First-principles data

According to HSE06, neutral V_{F} (site 3 of 4) in BaBr2F8 (barium tetrafluorobromate) (No. 82) (44 atoms/cell) has a theoretical HOMO-LUMO energy gap ΔE_HL of 2.760 eV, a net spin magnetization integrated over the cell of 1 μ_B and a largest single-site spin moment (m_max) of 0.323 μ_B.
At the GGA-PBEsol level, Ge substituting for B in Ba4B2N4O (Cmce) (1 in 8) shows a theoretical HOMO-LUMO energy gap ΔE_HL of 0.504 eV.
According to HSE06, Ga_{Ni} in H2NiC2N4 (No. 58) (1 out of 4) has a theoretical HOMO-LUMO energy gap ΔE_HL of 1.069 eV, a net spin magnetization integrated over the cell of 5 μ_B and a largest single-site spin moment (m_max) of 1.703 μ_B.
According to LDA, Mo_{Pd} (site 3 of 3) in vysotskite (palladium sulfide) (1 out of 16) (remark: doubtful: the moment doesn't fit the electron count, so bands are partly filled on this k-mesh) has a theoretical HOMO-LUMO energy gap ΔE_HL of 0.000 eV.
According to GFN1-xTB (tight binding), neutral V_{Ge} (site 7 of 11) in ordered Sn0.0625Ge0.6875Si0.25 (No. 1) (32 atoms/cell) has a theoretical HOMO-LUMO energy gap ΔE_HL of 0.000 eV.
At the HSE06 level, neutral V_{Sb} (site 4 of 4) in FeNiSb6 (No. 12) (32 atoms/cell) shows a theoretical HOMO-LUMO energy gap ΔE_HL of 0.000 eV.
According to GGA-PBEsol, Ge_{P} (site 1 of 2) in Al2NP (No. 8) (1 out of 8) has a theoretical HOMO-LUMO energy gap ΔE_HL of 0.000 eV.
According to HSE06, B substituting for N (site 2 of 2) in Ti4AlN3 (P63/mmc) (4.17% B) has a theoretical HOMO-LUMO energy gap ΔE_HL of 0.000 eV.
According to r²SCAN, Ga8NP7 (No. 146) has a theoretical HOMO-LUMO energy gap ΔE_HL of 0.165 eV.
At the HSE06 level, In2SnTe (No. 122) shows a theoretical HOMO-LUMO energy gap ΔE_HL of 0.117 eV.
According to HSE06, As_{Si} (site 2 of 10) in GeSi10C (No. 156) (1 out of 40) has a theoretical HOMO-LUMO energy gap ΔE_HL of 0.000 eV.
At the WC level, Ge_{B} in InAl2BP4 (No. 38) (1 out of 4) shows a theoretical HOMO-LUMO energy gap ΔE_HL of 0.000 eV.
At the HSE06 level, As substituting for P (site 2 of 3) in InAl4N2P3 (R3m) (16.7% As) shows a theoretical HOMO-LUMO energy gap ΔE_HL of 0.000 eV.
At the HISS level, Fe_{Cu} in stannite copper zinc germanium sulfide (No. 121) (1 out of 10) shows a theoretical HOMO-LUMO energy gap ΔE_HL of 1.579 eV, a net spin magnetization integrated over the cell of 3 μ_B and a largest single-site spin moment (m_max) of 2.719 μ_B.
According to r²SCAN, Pb substituting for Ir in a sheet of IrSF (1 in 12) (remark: doubtful: differences from other cells or methods may come from unequal k-meshes, smearings or other settings) has a theoretical HOMO-LUMO energy gap ΔE_HL of 0.000 eV.
At the HSE06 level, Cl_{O} in Rb3IrO4 (No. 139) (25% Cl-doped) shows a theoretical HOMO-LUMO energy gap ΔE_HL of 2.388 eV, a net spin magnetization integrated over the cell of 1 μ_B and a largest single-site spin moment (m_max) of 0.420 μ_B.
According to HSE06, Cd2Zn2S3Te (No. 156) has a theoretical HOMO-LUMO energy gap ΔE_HL of 0.439 eV.
At the CAM-B3LYP level, a neutral H vacancy in KHClI (Pm) (32-atom cell) shows a theoretical HOMO-LUMO energy gap ΔE_HL of 4.837 eV, a net spin magnetization integrated over the cell of 1 μ_B and a largest single-site spin moment (m_max) of 0.427 μ_B.
According to mBEEF, In_{Hg} (site 4 of 4) in Hg3Se2Te (No. 25) (1 out of 12) has a theoretical HOMO-LUMO energy gap ΔE_HL of 0.000 eV.
According to WC, Bi substituting for S (next to 2 Co, 1 Cr and 1 Mg) in MgCoCrS4 (Imma) (1 in 16) has a theoretical HOMO-LUMO energy gap ΔE_HL of 0.000 eV.
At the HISS level, a two-dimensional (2D) nanosheet of SnMoSe4 shows a theoretical HOMO-LUMO energy gap ΔE_HL of 0.000 eV.
According to SG4, neutral Ge_{Se} (site 3 of 5) in ordered GeS0.125Se0.875 (No. 8) (32 atoms/cell) has a theoretical HOMO-LUMO energy gap ΔE_HL of 0.164 eV.
At the GGA-PBEsol level, a neutral H interstitial in In3GaAs4 (R3m) (48-atom cell) shows a theoretical HOMO-LUMO energy gap ΔE_HL of 0.000 eV.
According to r2SCAN+D3(BJ), Co_{W} in 2H-tungsten disulfide (No. 194) (1 out of 8) has a theoretical HOMO-LUMO energy gap ΔE_HL of 0.000 eV.
At the CAM-B3LYP level, Ti_{Bi} (site 2 of 2) in Ca2Bi2O7 (No. 74) (1 out of 8) shows a theoretical HOMO-LUMO energy gap ΔE_HL of 2.990 eV, a net spin magnetization integrated over the cell of 1 μ_B and a largest single-site spin moment (m_max) of 0.253 μ_B.
At the r2SCAN+rVV10 level, Re_{Ge} in Ge2As2Te5 (No. 164) (12.5% Re-doped) (remark: doubtful: the moment doesn't fit the electron count, so bands are partly filled on this k-mesh) shows a theoretical HOMO-LUMO energy gap ΔE_HL of 0.000 eV.
According to HSE06, Hg substituting for Ag in Ag2MnF6 (C2/m) (1 in 6) has a theoretical HOMO-LUMO energy gap ΔE_HL of 2.376 eV, a net spin magnetization integrated over the cell of 10 μ_B and a largest single-site spin moment (m_max) of 3.440 μ_B.
At the r2SCAN+D3(BJ) level, Zn_{Ag} in BaCaAg2As2 (No. 164) (25% Zn-doped) shows a theoretical HOMO-LUMO energy gap ΔE_HL of 0.000 eV.
At the HSE06+D3(BJ) level, a neutral Te vacancy (6-fold site) in Bi2Sb2Se3Te3 (C2/m) (30-atom cell) shows a theoretical HOMO-LUMO energy gap ΔE_HL of 0.116 eV.
According to GGA-PBEsol, PbSi2C3 (No. 156) has a theoretical HOMO-LUMO energy gap ΔE_HL of 0.000 eV.
At the EV93 level, P_{Te} (next to 5 Pb and 1 Sn) in Pb6SnTe7 (No. 148) (1 out of 14) shows a theoretical HOMO-LUMO energy gap ΔE_HL of 0.000 eV.
At the GGA-PBEsol level, vanadium incorporated on the Nb sublattice in Nb3Ga2C (No. 213) (1 out of 12) shows a theoretical HOMO-LUMO energy gap ΔE_HL of 0.000 eV.